r2SCAN+rVV10 predicts that EtOH adsorbed on amorphous SiO2 with 4.1 OH per nm² (coverage 0.69 × 10¹⁴ cm⁻², molecular state) (remark: one small patch, and a learned potential made the glass; the surface is metastable, as it has a lower form) has a min. d(H···O), H-bond with surface O-H as the donor of 1.59 Å, a largest C-O bond length change upon adsorption of 0.015 Å and a largest O-H bond length change upon adsorption of 0.012 Å.
HSE06 gives a Mg-for-Si substitution in beta-trisilicon tetranitride (overall spin moment 1 μB when the defect charge is -1, 0 μB when it is -2) (remark: such values missed their lab check) an emission bandwidth at 0 K for electron capture by a center of charge -1 of 0.67 eV.
ωB97M-V//ωB97X-D3(BJ) gives the gas-phase dissociation TiF3⁻ → TiF2 + F⁻ (remark: not checked against measurements) a ΔE of dissociation at 0 K of 4.02 eV.
r2SCAN predicts that gallium mononitride (GaN) (space group P6_3mc, hexagonal) (hexagonal wurtzite, shear plane (0001), shear direction [1-100], cell otherwise free to deform) has a relative change in shear-plane spacing at 1.4% shear strain of 0.0 %, a relative change in shear-plane spacing at 3.5% shear strain of 0.0 %, a relative change in shear-plane spacing at 7% shear strain of 0.1 %, a relative change in shear-plane spacing at 10.5% shear strain of 0.2 %, a relative change in shear-plane spacing at 14% shear strain of 0.3 % and a relative change in shear-plane spacing at 17.5% shear strain of 0.4 %.
transition-state theory on RPBE//r2SCAN+rVV10 gives the etch step *RhBr + *Br → RhBr2(g) (the Rh is an adatom, and takes Br from the terrace) on Rh(111) with 1.0×10¹⁴ Br/cm² on its terrace (surface unit cell of 0.99 nm²) (remark: not checked against measurements; its electronic state is in doubt; r2SCAN+rVV10's magnetism here may be an artefact; the products lie above the transition state; the saddle may be that of another motion) a log10 of the first-order rate constant k (s⁻¹) for crossing the barrier at 25 °C of 9.3, a log10 of the first-order rate constant k (s⁻¹) for crossing the barrier at 250 °C of 10.7 and a log10 of the first-order rate constant k (s⁻¹) for crossing the barrier at 600 °C of 11.4.
transition-state theory on optB88-vdW//r2SCAN+rVV10 gives the reaction O-H* + Hf(NMe2)4 → O-Hf(NMe2)3* + HNMe2 (Hf(NMe2)4 = tetrakis(dimethylamido)hafnium) at a full inhibitor layer of aniline (bound by aniline + OH* → C6H6N* + H2O; 4.3 per nm²), less one molecule per cell, on amorphous InGaZnO4 with 6.9 OH/nm² (A = 1.16 nm², P = 10 Pa) (remark: not checked against measurements; one patch of a glass that a learned potential made; the slab has a lower form; with estimated vibrations) a log10(r_net / s⁻¹) per site at 150 °C, competing reactions neglected of -3.5, a log10(r_net / s⁻¹) per site at 250 °C, competing reactions neglected of -4.0 and a log10(r_net / s⁻¹) per site at 350 °C, competing reactions neglected of -4.4.
B2GP-PLYP-D3(BJ)//ωB97X-D3(BJ) predicts that the gas-phase dissociative electron attachment e⁻ + Mo(NtBu)Br → MoBr⁻ + NtBu (remark: not checked against measurements) has a thermochemical onset at 0 K of 3.69 eV.
r2SCAN predicts that PbCuY (space group P6_3mc, hexagonal) (r2SCAN-optimized geometry) has a ρ₀λ product along a (constant mean free path approximation) of 62.6 ×10⁻¹⁶ Ω m², a ρ₀λ product along c (constant mean free path approximation) of 136 ×10⁻¹⁶ Ω m² and a product of bulk resistivity and electron mean free path ρ0λ (constant λ, conductivity averaged over directions) of 76.3 ×10⁻¹⁶ Ω m².
optB88-vdW//r2SCAN+rVV10 predicts that the reaction C2H3O2* + H* → AcOH at a full inhibitor layer of acetic acid (bound by AcOH + OH* → C2H3O2* + H2O; 5.4 per nm²) on amorphous Al2O3 with 7.2 OH/nm² (1.11 nm² surface unit cell) (remark: r2SCAN+rVV10 missed its lab check on layers' densities and losses; an unconfirmed saddle; one patch of a glass that a learned potential made; the slab has a lower form) has an activation energy of 1.64 eV.
rev-vdW-DF2 predicts that an adlayer of TiCp on N/Ti-terminated TiN(100) (1.07 nm² cell) (remark: lies above a mixture of thinner and denser layers in rev-vdW-DF2) has an electron work function at a surface coverage of 1.9 nm⁻² of 3.37 eV and a q_Bader per adsorbate (average, 1.9 nm⁻²) of 0.30 e.
LAK ΔSCF on r2SCAN geometries predicts that an O atom (neighbours Ga at 1.85 Å (which has 4 O), Ga at 1.98 Å (5 O), In at 2.13 Å (5 O); 3.13 Å from the defect) at an O vacancy (charge 0; the missing O was bonded to 4 In; nearest metals In at 1.9 Å, In at 2.1 Å, In at 2.2 Å, Ga at 3.3 Å and In at 3.6 Å) in amorphous indium-gallium oxide (1:2 In:Ga) (remark: not checked against measurements; a learned potential made the glass) has an O 1s XPS binding energy shift vs. the mean over O atoms in the defect-free film of -0.25 eV.
transition-state theory on rev-vdW-DF2//r2SCAN+rVV10 (no better than guessing on published processes) gives the initial uptake of HfCl4 after the inhibitor trimethoxy(propyl)silane (100 Pa; a full layer wherever it stays) on a-Si3N4 with 4.3×10¹⁴ cm⁻² NH2 and 4.3×10¹⁴ cm⁻² NH versus a-SiO2 with 4.1×10¹⁴ cm⁻² OH (P_prec = 10 Pa) (remark: this method missed its lab check on sticking probabilities; first steps on ideal surfaces, not a film's selectivity; one patch of a glass that a learned potential made; the slab has a lower form; this approach missed its lab check on selectivity; uptake on Si3N4 may be too high) a log10 of the relative uptake rate, Si3N4 vs. SiO2, at 150 °C of 0.1, a log10 of the relative uptake rate, Si3N4 vs. SiO2, at 250 °C of 0.4 and a log10 of the relative uptake rate, Si3N4 vs. SiO2, at 350 °C of 1.0.
ωB97X-D3(BJ) predicts that gaseous SnFCl3⁺ (doublet, cation of: trichlorofluorotin) has a widest angle at tin between Sn–Cl and Sn–F bonds of 118 degrees.
r2SCAN+rVV10 predicts that a C atom (in C6H5CoO; bonded to H, 2 C and Co; one of 5 alike) of the adsorbed product of the step CoCp(CO)2 → Co(C5H5)(CO)* + CO* on clean Mo(110) surface (surface coverage 0.89 nm⁻²) (remark: the product may have lower forms) has a d_C-H of 1.08 Å, a d(C–C) of 1.42 Å, a d_C-Co of 2.07 Å and a z coordinate relative to the highest non-hydrogen atom of the slab without adsorbate of 3.9 Å.
ωB97X-D3(BJ) gives gaseous Ga(vinyl)3⁻ (doublet, anion of: trivinylgallium) a r(Ga-C) (center to ligand) of 1.991 Å and a C–Ga–C valence angle of 114 degrees.
scalar-relativistic r2SCAN predicts that an isolated pair of neutral N and Au atoms (lowest electronic state found, spin-unrestricted) has a S² expectation value at an internuclear distance of 0.5 Å of 2.01, a S² expectation value at an internuclear distance of 0.6 Å of 2.01, a S² expectation value at an internuclear distance of 0.7 Å of 2.01, a S² expectation value at an internuclear distance of 0.8 Å of 2.01, a S² expectation value at an internuclear distance of 0.9 Å of 2.00 and a S² expectation value at an internuclear distance of 1 Å of 2.00.